Simulation summary

Calculations on SrGa2Te2Se2 [No. 66] with r²SCAN+rVV10 yield a bulk modulus K of 30 GPa.
Calculations on a Ru interstitial in Hf7SiO16 [No. 1] with the study of a defect (r²SCAN, against HSE06's band edges) yield a mid-gap defect formation energy in the most favourable chemical-potential limit of 3.49 eV and an interstitial incorporation energy of ruthenium from its elemental phase, with the Fermi level at the centre of the band gap of 3.49 eV.
Calculations on KGe2V3O9 [No. 194] (element: V) with PBEsol+U+V yield an average U value from linear response theory of 6.01 eV, a mean linear-response V (metal–ligand) of 1.10 eV and a d-state share of the valence band edge calculated with PBEsol+U+V of 46 %.
With GGA-PBEsol, we obtain for Hf6Os7Al16 [Fm-3m] a G-modulus of 74 GPa and a Young's modulus of elasticity of 194 GPa.
When MnO2 (pyrolusite, β, P42/mnm) is measured, the formation enthalpy is -520.03 kJ/mol. Calculations on MnO2 (manganese dioxide) [No. 87] with HSE yield a ΔEf of -1.63 eV per atom.
With r²SCAN+rVV10 with independent particles and HSE06's gap, at long wavelengths, we obtain for BaC2O2N2 (barium cyanate) [No. 167] (gap: HSE06, wavelength: 589, thickness: 500) an index of refraction n(λ → ∞) at the independent-particle level of 1.79 and a long-wavelength birefringence in the independent-particle approximation of 0.289.
With G0W0 with spin-orbit coupling, we obtain for Sc3Ga5O12 [No. 8] a calculated bandgap energy of 5.53 eV.
Calculations on the (100) surface of ScCu4Sn [No. 216] (slab: large) with r²SCAN yield a ΔE_F* (r2SCAN) of -2.478 eV.
With r²SCAN, we obtain for the (110) surface of Ti2CoNi [P4/mmm] a ΔE_H* (r2SCAN) of -0.92 eV, a ΔE_O* (r2SCAN) of -2.76 eV and an E_ads(H) − E_ads(O) (r2SCAN) of 1.83 eV.
Calculations on CuGa3P2Se2 [P-4m2] with r²SCAN yield a magnetization M of 0.00 μB per atom.
Calculations on V7Mo [No. 166] with r²SCAN yield a maximum local moment m_max of 0.72 μB, a volume magnetization μ0M of 0.00 T, an abs((N_↑ − N_↓)/(N_↑ + N_↓)) at EF of 0.00 % and a min(E_non-FM) − EFM of -9 meV per magnetic atom.
With r²SCAN, we obtain for the (001) surface of Fe4Pd [No. 69] a surface energy σ of 1.81 J m-2.